Calculated properties

formula, case, method, remark, core-level Cl 2p3/2 binding-energy shift (relative to Cl bonded to Si in gaseous Si2Cl6) [eV]
bare m-HfO2(-111) surface, "Cl atom (bonded to Hf of the surface) of the adsorbed product of the step SiCl3* → SiCl2* + Cl* (earlier: Si2Cl6 dissociates at its bond to SiCl3; SiCl3 = trichlorosilyl), coverage 0.76 per nm²", HSE06 ΔSCF on r2SCAN+rVV10 geometries, not checked against measurements; the product may have lower forms, -3.40